{"formula": "YTh3P7Cl", "sg": "Cm", "case": "far pair", "xc": "DFT (r2SCAN)", "DOS within ~0.4 eV of E_F [states/eV per atom]": 0.199}
{"formula": "ZnTe", "sg": "#216", "xc": "DFT (PBEsol)", "cell parameter a [Å]": 6.068, "volumetric mass density [g/cm³]": 5.737, "average nearest-neighbor distance ⟨d_NN⟩ [Å]": 2.628, "average distance d_avg from Te to the 4 nearest atoms [Å]": 2.628, "measured": "a = 6.102 Å (zincblende), density 5.7 g/cm³ (zincblende)"}
{"formula": "Zn3SSeTe", "sg": "#156", "xc": "Stillinger-Weber (force field)", "bulk elastic modulus [GPa]": 91}
{"formula": "AgKLi2F4", "sg": "#82", "xc": "DFT (LDA)", "remark": "doubtful: it relaxed to a cell whose proportions differ from the given one's by over 8%", "m_e* [m0]": 0.62}
{"formula": "PtTe2", "case": "substitutional In on the Pt site in a sheet, 25% In", "xc": "DFT (PBEsol)", "work function φ [eV]": 4.8}
{"formula": "CsSeO4", "sg": "#141", "xc": "DFT (PBEsol)", "V/N [A^3/atom]": 20}
{"formula": "GaInAlAs3", "sg": "#9", "xc": "DFT (PBE)", "m_e* [m0]": 0.02}
{"formula": "InAgS2", "sg": "#166", "case": "(11-20) surface, 7.6 Å film", "xc": "DFT (PBE)", "surface energy σ [J/m^2]": 0.1}
{"formula": "SnZrGe2O8", "sg": "#2", "xc": "rigid-ion Morse (force field)", "θ_D^el [K]": 683.5}
{"formula": "GeSi3C4", "sg": "P3m1", "case": "neutral Ge vacancy, 32-atom cell", "xc": "DFT (PBEsol)", "remark": "doubtful", "net spin magnetization integrated over the cell [Bohr magnetons]": 0.487, "maximum site-projected spin moment [Bohr magnetons]": 0.214}
{"formula": "MgHgSi2S5O", "sg": "P1", "xc": "DFT (PBEsol)", "average distance d_avg from S to the 2 nearest atoms [Å]": 2.314}
{"formula": "MoW2Si6", "sg": "#12", "case": "(001) surface, 13.4 Å film", "xc": "WC", "work function φ [eV]": 3.9}